Computed values

We ran HSE06 on r²SCAN geometries on an O atom (bonded to 2 In and 1 Zn; 3.18 Å from the defect) at interstitial H (charge -1; as a hydroxyl; nearest metals Zn at 2.4 Å, Ga at 2.7 Å, In at 2.8 Å, In at 2.9 Å and Zn at 3.3 Å) in InGaZnO4 in the amorphous state (remark: such values missed their lab check; a learned potential made the glass; metals trap two of the electrons, and in HSE06 such forms are almost never as stable as charge +1; includes a lasting rearrangement of the glass) and found that its quadrupole coupling C_Q of ¹⁷O is 5.00 MHz.